Relaxed structures from a DFT study of Al on Ga's site at the As core of the 90° Shockley partial in GaAs (F-43m)

They can include metastable forms and reference structures, such as a clean host or a free molecule. Learned potentials proposed many of the starting structures, and made any amorphous part.

The defect in the dipole's cell (AlAs288Ga287), relaxed in r2SCAN:
576
Lattice="19.6274 -19.6999 0.0151 21.968 19.6999 -0.0305 0 0 16.0337" pbc="T T T"
Ga 22.723 -15.997 0.009
As 15.68 -13.531 0.01
As 22.623 -13.54 0.007
Ga 18.003 -12.709 0.011
As 10.981 -10.249 0.021
As 17.97 -10.249 0.007
Ga 20.291 -9.434 0.005
As 20.325 -6.975 0.006
As 27.201 -6.991 0
Ga 22.642 -6.153 0.002
Ga 29.505 -6.202 0.019
Ga 8.596 -6.114 0.017
Ga 15.705 -6.138 0
As 8.503 -3.658 0.016
As 22.765 -3.692 0.001
As 29.562 -3.744 0.013
Ga 3.809 -2.865 0.013
Ga 18.192 -2.868 0
Ga 25.084 -2.863 -0.007
As 18.536 -0.424 0
Ga 1.104 0.416 0.02
As 35.445 2.829 0.004
As 21.142 2.871 -0.004
As 14.36 2.999 -0.01
Ga 16.641 3.749 -0.001
Ga 23.472 3.709 -0.006
Ga 37.758 3.711 -0.012
As 30.602 6.108 0.03
As 16.711 6.184 0.005
As 23.582 6.164 -0.002
Ga 19.003 6.99 -0.002
Ga 25.911 6.978 0.002
Ga 32.939 6.963 -0.001
As 12.133 9.408 -0.013
As 19.023 9.437 0.002
As 25.947 9.439 -0.002
Ga 14.428 10.202 0.026
Ga 21.319 10.265 -0.006
Ga 28.273 10.264 0.01
As 21.279 12.72 -0.01
As 28.246 12.727 -0.006
Ga 16.687 13.461 -0.01
Ga 23.582 13.544 -0.013
As 23.472 15.999 -0.023
Ga 18.848 16.799 -0.021
As 3.445 -0.415 0.076
Ga 7.908 0.397 0.057
Ga 30.586 3.623 0.086
As 14.403 12.642 0.068
Ga 31.871 -3.016 0.216
Ga 13.889 0.616 0.268
As 32.423 -0.624 0.725
Ga 11.645 0.607 1.302
As 34.716 -0.62 1.735
Ga 12.18 -6.048 1.942
As 12.242 -3.567 1.851
As 28.791 -0.473 1.95
Ga 24.327 0.428 1.932
As 10.97 2.929 1.894
Ga 8.704 7.008 1.944
As 16.981 -16.818 2.012
Ga 19.286 -15.985 2.015
As 19.17 -13.533 2.011
As 26.046 -13.508 1.988
Ga 14.473 -12.742 2.015
Ga 21.477 -12.715 2.009
As 14.467 -10.26 2.009
As 21.44 -10.26 2.007
As 28.306 -10.26 1.988
Ga 30.615 -9.511 2.001
Ga 9.818 -9.385 2.029
Ga 16.803 -9.432 2.014
Ga 23.742 -9.434 2.006
As 30.605 -7.083 2.008
As 16.842 -6.964 2.018
As 23.77 -6.982 2.005
As 9.829 -6.894 2.016
Ga 19.179 -6.152 2.012
Ga 26.074 -6.175 2.001
As 5.024 -3.669 2.026
As 19.308 -3.692 2.016
As 26.167 -3.717 1.998
Ga 35.106 -3.04 2.006
Ga 21.644 -2.858 2.001
Ga 28.47 -2.932 2.014
Ga 14.686 -2.808 1.978
As 21.974 -0.409 1.984
Ga 17.502 0.411 2.031
Ga 39.27 0.428 1.976
As 4.237 2.871 1.998
As 17.717 2.868 2.004
As 24.637 2.874 1.987
Ga 34.159 3.58 2.012
Ga 20.019 3.698 2.003
Ga 27.009 3.673 1.998
Ga 6.492 3.751 1.959
Ga 13.212 3.817 1.968
As 27.088 6.141 2
As 34.101 6.079 1.993
As 13.27 6.236 2.001
As 20.128 6.154 2.003
Ga 29.436 6.947 2.041
Ga 15.574 6.982 2.01
Ga 22.435 6.988 2.002
As 15.581 9.418 2.025
As 22.471 9.446 2.001
As 29.463 9.434 2.014
Ga 17.87 10.239 2.008
Ga 24.786 10.273 2.001
As 17.831 12.687 2.007
As 24.76 12.733 1.995
Ga 20.115 13.524 1.996
Ga 27.079 13.571 2.001
As 20.003 15.977 1.983
Ga 22.283 16.817 1.98
As 21.956 19.273 1.983
Ga 32.89 -6.304 2.115
Ga 7.345 -2.791 2.063
As 15.212 -0.399 2.059
Ga 4.647 0.423 2.064
As 31.709 2.777 2.139
As 32.854 -3.872 2.24
As 7.03 -0.338 2.201
Ga 31.033 0.403 2.459
As 11.756 -0.361 3.632
Ga 11.193 -2.75 3.912
As 38.061 -0.432 3.913
Ga 27.645 0.407 3.904
Al 35.68 0.404 3.865
Ga 9.858 3.799 3.923
As 9.846 6.231 3.941
As 20.439 -16.824 4.017
Ga 22.732 -15.996 4.02
As 15.676 -13.544 4.014
As 22.619 -13.545 4.013
Ga 18 -12.719 4.014
Ga 24.91 -12.724 4.007
As 10.982 -10.258 4.026
As 17.972 -10.26 4.012
As 24.865 -10.277 4.007
Ga 27.16 -9.48 3.997
Ga 13.306 -9.385 4.005
Ga 20.291 -9.442 4.011
As 20.329 -6.984 4.01
As 27.158 -7.046 4.005
As 13.325 -6.897 3.982
Ga 29.467 -6.336 4.011
Ga 22.641 -6.154 4.007
Ga 15.682 -6.108 4.02
Ga 8.674 -5.999 4.027
As 29.46 -3.919 4.001
As 36.235 -3.769 4.033
As 22.761 -3.699 4.003
As 15.78 -3.642 4.029
As 8.7 -3.492 4.03
Ga 3.784 -2.877 4.018
Ga 25.075 -2.875 3.998
Ga 18.162 -2.849 4.017
As 3.442 -0.422 4.017
As 25.347 -0.421 3.974
Ga 1.125 0.421 3.994
Ga 14.055 0.395 4.046
Ga 20.873 0.421 4.022
As 28.149 2.831 4.025
As 35.41 2.849 3.998
As 14.286 2.868 3.956
As 21.155 2.872 4.003
As 7.574 2.996 3.988
Ga 16.58 3.682 4.001
Ga 23.486 3.704 3.996
Ga 37.749 3.698 3.977
As 16.681 6.137 4.012
As 23.596 6.166 4
Ga 32.941 6.949 4.008
Ga 12.136 7.014 4.002
Ga 18.98 6.96 4.006
Ga 25.926 6.99 4.002
As 12.128 9.442 4.009
As 19.01 9.413 4.007
As 25.97 9.459 4.001
Ga 14.437 10.192 4.038
Ga 21.307 10.25 4.005
Ga 28.301 10.304 4.01
As 21.27 12.706 4
As 28.307 12.788 3.999
Ga 16.687 13.48 4.019
Ga 23.572 13.533 3.996
As 23.454 15.987 3.986
Ga 18.85 16.82 3.979
As 18.525 -0.406 4.075
Ga 30.57 3.615 4.134
As 30.596 6.101 4.073
As 14.421 12.621 4.079
Ga 31.669 -3.043 4.244
Ga 8.07 0.607 4.288
As 31.153 -0.638 4.774
Ga 10.309 0.597 5.326
As 28.85 -0.622 5.763
As 34.776 -0.477 5.923
Ga 39.247 0.417 5.923
As 10.941 2.921 5.904
As 16.958 -16.826 6.014
Ga 19.271 -15.997 6.019
As 19.161 -13.541 6.021
As 26.044 -13.506 6.025
Ga 14.509 -12.7 6.018
Ga 21.47 -12.725 6.019
As 21.432 -10.268 6.018
As 28.308 -10.262 6.001
As 14.486 -10.233 6.005
Ga 30.609 -9.486 6.03
Ga 9.818 -9.39 6.03
Ga 16.818 -9.423 6.014
Ga 23.733 -9.445 6.01
As 30.603 -7.055 6.039
As 16.856 -6.964 6.009
As 23.755 -6.995 6.013
As 9.829 -6.899 6.028
Ga 19.189 -6.152 6.013
Ga 26.06 -6.205 6.011
Ga 12.176 -6.05 6.007
As 26.127 -3.758 6.011
As 4.999 -3.699 6.014
As 19.318 -3.697 6.008
As 12.23 -3.564 6.005
Ga 28.425 -3.027 5.987
Ga 21.653 -2.864 6.009
Ga 35.076 -2.941 6.02
Ga 7.306 -2.811 6.013
As 21.989 -0.417 6.018
Ga 24.306 0.439 5.998
As 4.234 2.876 6.013
As 17.696 2.864 6.011
As 24.62 2.884 6.009
Ga 13.231 3.71 5.969
Ga 20.013 3.687 6.004
Ga 26.976 3.701 6.002
Ga 34.235 3.697 6.036
Ga 6.499 3.754 6.018
As 20.123 6.146 6.009
As 13.256 6.16 5.99
As 27.077 6.162 6.014
As 34.154 6.158 6.011
Ga 8.709 6.999 5.962
Ga 15.554 6.956 6.017
Ga 22.433 6.976 6.004
Ga 29.421 6.976 6.049
As 15.573 9.399 6.038
As 22.468 9.435 6.006
As 29.457 9.452 6.022
Ga 17.867 10.219 6.012
Ga 24.783 10.258 6.005
As 17.838 12.665 6.01
As 24.75 12.717 5.999
Ga 20.115 13.529 6.001
Ga 27.066 13.548 5.997
As 20.003 15.988 5.988
Ga 22.286 16.826 5.989
As 21.972 19.285 5.964
Ga 32.898 -6.292 6.092
Ga 14.642 -2.78 6.056
As 6.749 -0.401 6.094
Ga 4.469 0.413 6.054
Ga 17.326 0.419 6.071
As 32.866 -3.858 6.173
As 14.933 -0.331 6.197
As 31.909 2.826 6.153
Ga 32.55 0.443 6.465
As 10.199 -0.388 7.636
Ga 10.815 -2.774 7.912
As 25.507 -0.42 7.939
Ga 27.899 0.419 7.898
Ga 35.926 0.392 7.882
Ga 9.873 3.768 7.925
As 20.43 -16.826 8.026
Ga 22.722 -15.997 8.026
As 15.68 -13.531 8.026
As 22.623 -13.54 8.023
Ga 18.002 -12.71 8.027
Ga 24.906 -12.681 8.016
As 10.981 -10.249 8.038
As 17.97 -10.249 8.024
As 24.878 -10.237 8.016
Ga 13.316 -9.413 8.014
Ga 20.29 -9.435 8.022
Ga 27.182 -9.44 8.005
As 20.325 -6.976 8.022
As 27.201 -6.991 8.016
As 13.356 -6.941 7.99
Ga 22.642 -6.153 8.019
Ga 29.504 -6.203 8.036
Ga 8.596 -6.114 8.033
Ga 15.705 -6.139 8.017
As 36.226 -3.795 8.005
As 8.503 -3.658 8.033
As 15.833 -3.683 8.011
As 22.765 -3.692 8.018
As 29.561 -3.744 8.03
Ga 3.809 -2.865 8.03
Ga 18.192 -2.868 8.017
Ga 25.084 -2.863 8.01
As 18.536 -0.424 8.017
As 38.222 -0.436 7.963
Ga 1.103 0.415 8.037
Ga 20.855 0.422 8.001
As 35.443 2.829 8.019
As 7.629 2.877 7.998
As 21.142 2.871 8.013
As 28.186 2.859 7.983
As 14.36 2.999 8.007
Ga 16.642 3.749 8.016
Ga 23.472 3.709 8.011
Ga 37.757 3.711 8.003
As 30.602 6.108 8.048
As 9.841 6.202 7.961
As 16.711 6.184 8.022
As 23.582 6.164 8.014
Ga 12.138 6.976 7.992
Ga 19.003 6.99 8.015
Ga 25.911 6.978 8.019
Ga 32.939 6.963 8.016
As 12.133 9.408 8.003
As 19.023 9.437 8.019
As 25.947 9.439 8.015
Ga 14.428 10.202 8.042
Ga 21.319 10.265 8.01
Ga 28.272 10.264 8.027
As 21.279 12.72 8.006
As 28.246 12.727 8.01
Ga 16.686 13.462 8.007
Ga 23.582 13.544 8.004
As 23.472 15.999 7.994
Ga 18.847 16.799 7.996
As 3.444 -0.415 8.093
Ga 7.908 0.397 8.074
Ga 30.587 3.623 8.102
As 14.403 12.642 8.085
Ga 31.871 -3.016 8.233
Ga 13.889 0.616 8.285
As 32.427 -0.626 8.745
Ga 11.645 0.607 9.318
As 34.72 -0.616 9.759
As 12.242 -3.567 9.868
Ga 24.327 0.427 9.949
As 10.97 2.928 9.911
As 16.981 -16.816 10.027
Ga 19.287 -15.985 10.031
As 19.171 -13.533 10.028
As 26.045 -13.508 10.004
Ga 14.473 -12.742 10.032
Ga 21.477 -12.715 10.026
As 14.467 -10.26 10.025
As 21.44 -10.26 10.023
As 28.305 -10.26 10.005
Ga 30.615 -9.511 10.018
Ga 9.818 -9.385 10.046
Ga 16.803 -9.432 10.031
Ga 23.742 -9.434 10.023
As 30.605 -7.083 10.025
As 16.842 -6.964 10.035
As 23.77 -6.982 10.022
As 9.829 -6.894 10.033
Ga 19.179 -6.152 10.028
Ga 26.074 -6.175 10.018
Ga 12.18 -6.048 9.959
As 5.024 -3.669 10.042
As 19.308 -3.692 10.033
As 26.166 -3.718 10.015
Ga 35.104 -3.036 10.024
Ga 21.644 -2.857 10.018
Ga 28.469 -2.932 10.03
Ga 14.686 -2.808 9.995
As 28.79 -0.474 9.966
As 21.974 -0.409 10.001
Ga 17.502 0.411 10.048
Ga 39.27 0.431 9.986
As 4.237 2.871 10.015
As 17.717 2.868 10.021
As 24.637 2.874 10.004
Ga 34.155 3.577 10.025
Ga 20.019 3.698 10.02
Ga 27.009 3.673 10.014
Ga 6.492 3.751 9.976
Ga 13.212 3.817 9.985
As 27.088 6.141 10.017
As 34.101 6.077 10.011
As 13.27 6.236 10.018
As 20.128 6.153 10.019
Ga 8.704 7.008 9.961
Ga 15.574 6.982 10.027
Ga 22.435 6.988 10.019
As 15.58 9.418 10.042
As 22.471 9.446 10.017
As 29.463 9.434 10.031
Ga 17.869 10.239 10.024
Ga 24.786 10.273 10.018
As 17.83 12.687 10.023
As 24.76 12.733 10.012
Ga 20.115 13.523 10.012
Ga 27.079 13.571 10.017
As 20.003 15.977 9.999
Ga 22.283 16.816 9.996
As 21.955 19.273 10.001
Ga 32.889 -6.305 10.132
Ga 7.345 -2.791 10.08
As 15.212 -0.399 10.076
Ga 4.647 0.423 10.081
Ga 29.436 6.947 10.058
As 7.03 -0.338 10.218
As 31.707 2.774 10.155
As 32.853 -3.873 10.257
Ga 31.033 0.4 10.472
As 11.756 -0.361 11.649
Ga 11.193 -2.75 11.929
As 38.074 -0.429 11.929
Ga 27.646 0.407 11.921
Ga 35.692 0.417 11.895
Ga 9.858 3.799 11.94
As 20.439 -16.824 12.034
Ga 22.732 -15.996 12.037
As 15.677 -13.542 12.031
As 22.619 -13.545 12.03
Ga 18.001 -12.718 12.03
Ga 24.91 -12.724 12.024
As 10.982 -10.259 12.043
As 17.972 -10.259 12.029
As 24.865 -10.277 12.024
Ga 27.16 -9.48 12.014
Ga 13.306 -9.385 12.021
Ga 20.292 -9.441 12.027
As 20.329 -6.984 12.027
As 27.158 -7.046 12.022
As 13.325 -6.897 11.999
Ga 29.467 -6.336 12.028
Ga 22.641 -6.154 12.024
Ga 15.682 -6.108 12.037
Ga 8.674 -5.999 12.044
As 29.46 -3.92 12.018
As 36.235 -3.769 12.048
As 22.761 -3.698 12.02
As 15.78 -3.642 12.046
As 8.7 -3.492 12.047
Ga 3.784 -2.877 12.035
Ga 25.075 -2.875 12.015
Ga 18.162 -2.849 12.034
As 3.442 -0.422 12.033
As 25.348 -0.421 11.99
Ga 1.125 0.421 12.01
Ga 20.874 0.421 12.039
As 28.149 2.831 12.042
As 14.286 2.868 11.973
As 21.155 2.872 12.02
As 35.415 2.859 12.012
As 7.574 2.996 12.005
Ga 16.58 3.682 12.018
Ga 23.486 3.704 12.012
Ga 37.754 3.7 11.994
As 16.681 6.137 12.028
As 9.846 6.231 11.958
As 23.596 6.166 12.017
Ga 32.941 6.948 12.025
Ga 12.136 7.014 12.019
Ga 18.98 6.96 12.022
Ga 25.926 6.99 12.018
As 12.128 9.442 12.026
As 19.01 9.412 12.023
As 25.97 9.459 12.017
Ga 21.307 10.25 12.021
Ga 28.301 10.304 12.026
As 21.27 12.706 12.016
As 28.306 12.788 12.016
Ga 16.687 13.48 12.035
Ga 23.572 13.533 12.013
As 23.454 15.987 12.003
Ga 18.849 16.818 11.996
As 18.526 -0.406 12.092
Ga 14.055 0.395 12.063
As 30.596 6.101 12.09
Ga 14.437 10.192 12.054
As 14.421 12.621 12.095
Ga 30.569 3.615 12.15
Ga 31.669 -3.044 12.26
Ga 8.07 0.607 12.305
As 31.153 -0.639 12.788
Ga 10.309 0.597 13.342
As 28.851 -0.622 13.78
As 34.775 -0.48 13.943
Ga 39.249 0.42 13.944
As 10.941 2.921 13.921
As 16.959 -16.824 14.032
Ga 19.272 -15.997 14.036
As 19.161 -13.541 14.038
As 26.044 -13.505 14.041
Ga 14.51 -12.7 14.035
Ga 21.47 -12.724 14.036
As 21.432 -10.268 14.035
As 28.308 -10.262 14.018
As 14.486 -10.233 14.022
Ga 30.609 -9.486 14.047
Ga 9.818 -9.39 14.047
Ga 16.818 -9.423 14.031
Ga 23.733 -9.445 14.027
As 16.856 -6.963 14.026
As 23.756 -6.995 14.03
As 9.829 -6.899 14.045
Ga 19.189 -6.152 14.03
Ga 26.06 -6.205 14.028
Ga 12.176 -6.05 14.024
As 26.127 -3.757 14.028
As 4.999 -3.699 14.031
As 19.318 -3.697 14.025
As 12.23 -3.564 14.021
Ga 28.425 -3.027 14.003
Ga 21.653 -2.864 14.026
Ga 35.078 -2.945 14.035
Ga 7.306 -2.811 14.03
As 21.989 -0.417 14.035
Ga 24.306 0.439 14.015
As 4.233 2.876 14.029
As 17.696 2.864 14.028
As 24.62 2.884 14.025
Ga 13.231 3.71 13.986
Ga 20.013 3.687 14.021
Ga 26.976 3.701 14.019
Ga 6.498 3.754 14.035
As 20.123 6.146 14.026
As 13.256 6.16 14.007
As 27.077 6.162 14.03
As 34.155 6.155 14.027
Ga 8.709 6.999 13.979
Ga 15.554 6.956 14.034
Ga 22.433 6.976 14.021
As 22.468 9.435 14.023
As 29.457 9.452 14.039
Ga 17.867 10.219 14.028
Ga 24.783 10.258 14.021
As 17.838 12.665 14.026
As 24.75 12.717 14.015
Ga 20.115 13.529 14.018
Ga 27.066 13.548 14.013
As 20.004 15.987 14.005
Ga 22.287 16.826 14.006
As 21.973 19.285 13.98
As 30.603 -7.055 14.056
Ga 32.898 -6.293 14.109
Ga 14.642 -2.78 14.073
As 6.749 -0.401 14.11
Ga 4.469 0.413 14.071
Ga 17.326 0.419 14.088
Ga 34.235 3.693 14.055
Ga 29.42 6.976 14.066
As 15.573 9.399 14.055
As 32.866 -3.858 14.19
As 14.933 -0.331 14.214
As 31.908 2.827 14.169
Ga 32.55 0.445 14.476
As 10.199 -0.388 15.652
Ga 10.815 -2.774 15.929
Ga 27.899 0.42 15.915
Ga 35.931 0.392 15.896
Ga 9.873 3.768 15.941
As 20.43 -16.825 16.043
Ga 24.906 -12.681 16.033
As 24.878 -10.237 16.033
Ga 13.316 -9.413 16.031
Ga 27.183 -9.44 16.022
As 13.356 -6.941 16.007
As 36.228 -3.797 16.02
As 15.833 -3.683 16.028
As 25.508 -0.42 15.956
As 38.226 -0.436 15.982
Ga 20.855 0.422 16.018
As 7.629 2.877 16.015
As 28.185 2.859 16
As 9.841 6.202 15.978
Ga 12.138 6.977 16.009
